First-principles data

## TiV5Mo2 (I4/mmm, #139)
GGA-PBEsol results
volume: 13.9 Å³ per atom

## Sr2BiNbO6 (R3, #146), neutral O self-interstitial (O(i)), 30-atom supercell, elemental reference states
HSE results
remark: doubtful: it includes the strain energy of another functional's geometry
defect formation energy: 0.76 eV

## Fe5Al (P4/mmm), Si substituting for Al, 1 in 4
GGA-PBEsol results
density of states within about 0.4 eV of the Fermi level: 1.122 states/eV per atom
spin polarisation near the Fermi level: 24.25 %
net spin moment of the cell: 35.38 μB
largest spin moment on one atom: 2.259 μB

## BaZnAl3, (100) film, thickness ≈ 13 Å, Ga substituted for the outermost Zn
HSE results
computed band gap: 0.00 eV

## MnCo3(100) slab (I4/mmm, #139), film thickness 6.9 Å
GGA-PBEsol results
surface energy: 3.26 J/m²

## CsCl-type IrAl, Ti on the Al site (TiAl), on 1 of 16 sublattice sites
GGA-PBEsol results
substitution energy: 0.25 eV

## CaO(11-20) slab (P63/mmc, #194), film thickness 9.9 Å
HISS results
computed band gap: 4.29 eV
experiment: bulk CaO (Fm-3m): band gap 6.9 eV (direct, from optical data)

## Pd3Au3Ga2(10-10) slab (P-62m, #189), film thickness 18.3 Å
GGA-PBEsol results
density of states within about 0.2 eV of the Fermi level: 0.381 states/eV per atom

## HfN (P63/mmc), (11-20) surface, 6.3 Å film
r²SCAN results
density of states within about 0.2 eV of the Fermi level: 0.226 states/eV per atom

## Nb5W2(100) slab (I4/mmm, #139), film thickness 6.4 Å
r2SCAN+SOC results
work function: 3.75 eV

## Zr8C4O (P-4m2, #115), neutral Zr self-interstitial (Zr(i)), 26-atom supercell
HSE results
density of states within about 0.4 eV of the Fermi level: 0.422 states/eV per atom

## Pd2Se3 (R-3c, #167), neutral Pd-on-Se antisite (PdSe), 30-atom supercell, Se-rich conditions
rev-vdW-DF2 results
remark: doubtful: it includes the strain energy of another functional's geometry
defect formation energy: 1.70 eV

## CaPdAu (C2/m, #12)
HSE12s results
density of states within about 0.4 eV of the Fermi level: 0.288 states/eV per atom

## MgPt2Al(100) slab (I4/mmm, #139), film thickness 4.1 Å
HSE results
remark: doubtful
work function: 4.16 eV

## Hf2Se3(010) slab (C2/c, #15), film thickness 5.6 Å
HSE results
remark: doubtful: it includes the strain energy of another functional's geometry
surface energy: 0.70 J/m²

## Ba3SrNb2O9 (P-3m1, #164), H on the O site (HO) (6-fold site), on 1 of 18 sublattice sites
HSE results
remark: doubtful: it includes the strain energy of another functional's geometry
substitution energy: 5.19 eV